{"formula": "Li2Mg3CdSc2Te8", "sg": "C2", "xc": "LDA", "mean electron mass [electron masses]": 0.61}
{"formula": "monoclinic ZrTeS4", "sg": "C2/m, #12", "case": "2D sheet, layer count 5", "xc": "r²SCAN+D3(BJ)", "remark": "doubtful", "mean electron mass [electron masses]": 0.23}
{"formula": "trigonal KNaPH", "sg": "P3m1, #156", "xc": "HISS", "mean electron mass [electron masses]": 0.32}
{"formula": "In4Al3GaS6Se2", "case": "sheet", "xc": "PBEsol", "mean electron mass [electron masses]": 0.33}
{"formula": "monoclinic Mg2VBr6", "sg": "C2/m, #12", "case": "2D sheet, 1-layer slab", "xc": "LDA", "remark": "doubtful: differences from other cells or methods may come from unequal k-meshes, smearings or other settings", "mean electron mass [electron masses]": 1.71}
{"formula": "rhombohedral Ba3La3YO9", "sg": "R3, #146", "xc": "r2SCAN", "mean electron mass [electron masses]": 0.59}
{"formula": "tetragonal MgCu2TiS4", "sg": "I-4, #82", "xc": "PBEsol", "remark": "doubtful", "mean electron mass [electron masses]": 1.37}
{"formula": "monoclinic HfZr4PtS12", "sg": "C2/m, #12", "xc": "MVS", "mean electron mass [electron masses]": 0.76}
{"formula": "orthorhombic ZrGeSeTe3", "sg": "Cmc21, #36", "case": "2D sheet, 1-layer slab", "xc": "r²SCAN+D3(BJ)", "mean electron mass [electron masses]": 0.53}
{"formula": "tetragonal RaBe2P2", "sg": "I4/mmm, #139", "xc": "HISS", "mean electron mass [electron masses]": 0.34}
{"formula": "tetragonal RbVN2", "sg": "I-42d, #122", "xc": "PBEsol", "mean electron mass [electron masses]": 0.35}
{"formula": "monoclinic BaTa2Se2S4", "sg": "Cm, #8", "xc": "r2SCAN", "mean electron mass [electron masses]": 1.07}